Q: What does ωB97X-D3(BJ) give for the transition state of the gas-phase reaction MoOCl4 + Si(OH)2(OSiH3)2 → MoO(OSi(OH)(OSiH3)2)Cl3 + HCl (singlet path; second reactant: a molecular model of a geminal silanol; surface modeled: silica)?
A: The length of the developing hydrogen–chlorine bond is 1.54 Å and the Mayer bond order of the developing hydrogen–chlorine bond is 0.54.

Q: What does ωB97X-D3(BJ) give for the pre-reaction complex in the gas-phase reaction of MoCl5 with B(OH)(OSiH3)2 to give Mo(OB(OSiH3)2)Cl4 and HCl (doublet; second reactant: a molecular model of boron's hydroxyl; surface modeled: silica)?
A: The H-Cl bond distance (bond that forms during the reaction) is 2.88 Å and the MBO of the H–Cl bond that forms in the reaction is 0.00.

Task: estimate the ωB97X-D3(BJ) result for the activated complex in the gas-phase protolytic reaction between HfCl4 and HCOOH that yields Hf(HCOO)Cl3 and HCl (reaction path with spin multiplicity 1).
Answer: length of the developing hydrogen–chlorine bond 1.31 Å and Mayer bond order of the developing hydrogen–chlorine bond 0.89

Q: What does ωB97X-D3(BJ) give for the gas-phase addition of HCl to MoOCl3 to form Mo(OH)Cl4?
A: The H···Cl separation in the product after cleavage of this bond is 4.03 Å, the product Mayer bond order for the broken hydrogen–chlorine bond is 0.00, the length of the newly formed Mo–Cl bond in the product is 2.22 Å, the Mo–Cl Mayer bond order in the product (new bond) is 1.14, the length of the newly formed H–O bond in the product is 0.97 Å and the H–O Mayer bond order in the product (new bond) is 0.92.

Q: What does ωB97X-D3(BJ) give for the transition state of the gas-phase protolysis NbCl5 + N2H4 → Nb(NH2NH)Cl4 + HCl (singlet path, step 2 of 2)?
A: The H-Cl bond distance (bond that forms during the reaction) is 1.70 Å and the MBO of the H–Cl bond that forms in the reaction is 0.45.

Task: estimate the ωB97X-D3(BJ) result for the gas-phase silylation TS for BCl3 + SiHCl3 → BCl2SiCl3 + HCl (reaction path with spin multiplicity 1).
Answer: length of the developing hydrogen–chlorine bond 1.50 Å and Mayer bond order of the developing hydrogen–chlorine bond 0.48

Task: estimate the ωB97X-D3(BJ) result for the pre-reaction complex of the gas-phase protolysis ZrCl4 + N2H4 → Zr(NH2NH)Cl3 + HCl (spin-zero state).
Answer: H-Cl bond distance (bond that forms during the reaction) 2.80 Å and MBO of the H–Cl bond that forms in the reaction 0.00

Q: What does ωB97X-D3(BJ) give for the pre-reaction complex of the gas-phase protolysis Al(CH3)2Cl + N2H4 → Al(NH2NH)(CH3)2 + HCl (spin-zero state)?
A: The H-Cl bond distance (bond that forms during the reaction) is 2.55 Å and the MBO of the H–Cl bond that forms in the reaction is 0.05.